r2SCAN-D4//ωB97X-D3(BJ) run on the gas-phase dissociative electron attachment e⁻ + Si(iPr)F3 → SiF3 + iPr⁻ (remark: not checked against measurements) finished: thermochemical threshold at 0 K = 4.06 eV
r2SCAN+rVV10 run on m-HfO₂(-111) surface with mixed hydroxylation, 2.3 bridging and 2.3 terminal OH per nm², reaction O-H* + Ru(EtCp)2 → O-Ru(EtCp)* + EtCpH (first ligand exchange), slab model with a 1.31 nm² lateral cell (remark: the reference surface relaxed to a lower form) finished: Ru-O bond length of the newly formed bond in the product = 1.88 Å
rev-vdW-DF2 run on I loss from SiI₂N(C(CH₃)(NCH(CH₃)₂))(CH(CH₃)₂)* to give SiIN(C(CH₃)(NCH(CH₃)₂))(CH(CH₃)₂)* and I* on Ni-terminated δ-Ni₂Si(100) (cell with b < a < c) (remark: this method missed its lab check) finished: activation barrier relative to the adsorbed reactant = 0.24 eV
RPBE on r2SCAN geometries run on hexagonal Ti₅Si₃ in P6₃/mcm, No. 193, Au impurity, chemical potentials bounded by the elemental phases or spontaneous vacancy formation, competing compounds not considered (remark: not checked against measurements) finished: Q_int (equilibrium, Ti-rich, from the most stable site) = 2.24 eV, Q_int (equilibrium, Si-rich, from the most stable site) = 1.72 eV
rev-vdW-DF2 run on CH3CHCH3 adsorbed on Co/Si-terminated CoSi(100) finished: closest C(ads)–Si(surf) contact = 1.96 Å, closest H(ads)–Co(surf) contact = 1.83 Å, C–C bond length in the adsorbate = 1.53 Å, C–H bond length in the adsorbate = 1.16 Å
LAK on r2SCAN geometries run on amorphous InGaZnO4 of low density (4.75 g/cm³), O atom (bonded to 1 In, 1 Ga and 2 Zn; 2.41 Å from the defect) at interstitial H (charge -1; as H on metal; nearest metals In at 1.9 Å, Zn at 1.9 Å, In at 2.3 Å, Ga at 3.1 Å and In at 3.3 Å) (remark: such values missed their lab check; a learned potential made the glass; usually not the lowest form at this charge; includes a lasting rearrangement of the glass) finished: ¹⁷O quadrupolar coupling constant C_Q = -2.45 MHz
HSE run on amorphous oxide with a metal composition of In:Ga:Zn = 4:1:1, O vacancy (charge +1; the missing O was bonded to 1 In, 1 Ga and 2 Zn; nearest metals Ga at 1.7 Å, Zn at 2.3 Å, In at 2.4 Å, Zn at 2.5 Å and Zn at 3.3 Å) (remark: not checked against measurements; a learned potential made the glass; it may ionize in a larger cell) finished: Eq − ½(E_(q−1) + E_(q+1)) (> 0: charge state q never stable) = 0.57 eV
HSE06 on r2SCAN geometries run on amorphous In-Ga-Zn oxide (In:Ga:Zn = 1:1:4), O atom (bonded to 1 Ga and 3 Zn; 3.14 Å from the defect) at an O vacancy (charge 0; the missing O was bonded to 1 Ga and 3 Zn; nearest metals Zn at 1.5 Å, Ga at 1.6 Å, Zn at 2.2 Å, Zn at 2.6 Å and Zn at 2.8 Å) (remark: such values missed their lab check; a learned potential made the glass; includes a lasting rearrangement of the glass) finished: ¹⁷O quadrupolar coupling constant C_Q = 3.15 MHz
rev-vdW-DF2 run on W(C₆H₆)(CO)₃ (solid), molecular crystal in the P21/m structure, primitive cell of 2 formula units (remark: this method missed its lab check on differences between like compounds) finished: ΔZPVE (solid → vapor) = -4.4 kJ mol⁻¹
r2SCAN+rVV10 run on ferroelectric orthorhombic phase of ZrO₂ with 6.25% Ge on cation sites, the dopants filling neighbouring cation layers perpendicular to [010] one after another, unstrained Zr₃₀Ge₂O₆₄ supercell (remark: not checked against measurements) finished: lattice parameter a = 5.285 Å, b-axis length = 5.052 Å, c-axis lattice constant = 5.075 Å
DD-PBE0 run on substitutional nitrogen impurity (N_O) in an amorphous oxide of Ga and Zn in the atomic ratio 2:1, on a threefold-coordinated O site with Ga neighbors at 1.85, 1.90 and 1.90 Å in the pristine host (remark: a learned potential made the glass; not checked against measurements, and a related check on crystals missed; a single hole may be bound too weakly; one site in one model) finished: effective two-electron correlation energy (U_eff) = -0.43 eV
PBEsol + Landauer transport run on Mg substituting for Ru at the Σ3 (112)[1-10] symmetric tilt grain boundary in CsCl-type RuAl, 2.29 at/nm² of solute (remark: the same calculation in r2SCAN missed its lab check on pure metals' clean boundaries; the solute changed the boundary's structure; may not be converged) finished: solute-induced increase in specific grain boundary resistance = 0.523 fΩ m², RA product = 1.15 fΩ m², average reflection probability R = 61.0 %, specific Landauer conductance (per unit area) = 0.5328 ×10¹⁵ S/m²
HSE06 ΔSCF on r2SCAN+rVV10 geometries run on clean α-Al₂O₃(0001), surface Al atom (bonded to 3 O, and to Cl of the adsorbate; 0.3 Å above the adsorbate-free surface's top heavy atom) beside reacted GeCl4 (split into Cl3Ge (on Al and O) and Cl (on Al)), surface coverage 0.73 nm⁻² (remark: its lab check passed, but had no case like this; its calibration, in a metal, may not carry over; other products may be lower) finished: Al 2p3/2 core ionization energy (relative to the vacuum level of the surface with no adsorbate, calibrated using one experimental peak) = 78.83 eV
r2SCAN+rVV10//rev-vdW-DF2 run on decomposition of surface-bound OC(O)CC(O)CFO to surface-bound OC(O)CC(O)CO and fluorine adatom on Cu(111) (remark: the same calculation in rev-vdW-DF2 missed its lab check; a lower path, on which other bonds change too, may exist) finished: activation barrier relative to the adsorbed reactant = 1.26 eV
PBE0-D3(BJ)/SMD//B3LYP-D4 run on reaction of the Ta₂O₅ model cluster TaO(OH)₂-OTaO(OH)₂ with two molecules of HF in water that breaks the Ta–O bond, via initial addition of the incoming ligand to the metal, 1 M etchant as a preformed complex, 3 added explicit waters (remark: this method missed its lab check; includes the metal's uptake of water; the metal may hold too few waters; forms with a further bridge, which can be much lower, were left out) finished: Gibbs free energy of the reactant complex relative to the separated reactants at 25 °C = -63.1 kJ mol⁻¹, Gibbs free energy of the first transition state (Ta-F bond formation and H transfer) relative to the separated reactants at 25 °C = -43.5 kJ mol⁻¹, Gibbs energy change at 25 °C from the separated reactants to the first intermediate (bond uncleaved, metal bearing a new group other than water) = -106.0 kJ mol⁻¹, Gibbs energy of the Ta–F bond-forming transition state (TS2) at 25 °C measured from the reactants at infinite separation = -63.1 kJ mol⁻¹, Gibbs free energy of the second intermediate (bond intact, new non-water ligand on the metal) relative to the separated reactants at 25 °C = -72.6 kJ mol⁻¹, G(INT3) − G(separated reactants) at 25 °C with the bond intact and a new non-water group bound to the metal = -141.0 kJ mol⁻¹
r²SCAN run on cubic ReAl₁₂ in Im-3, No. 204, r²SCAN geometry finished: ρ₀ × λ, isotropic constant electron mean free path = 23.4 ×10⁻¹⁶ Ω m²